Q: What does r²SCAN give for Sr3B2N4 in Fd-3m?
A: The shear modulus of elasticity is 34 GPa and the Young's modulus of elasticity is 88 GPa.

Task: estimate the r²SCAN result for ReWTi₂ in Fm3̄m, cubic.
Answer: shear modulus of elasticity 42 GPa and Young's modulus of elasticity 120 GPa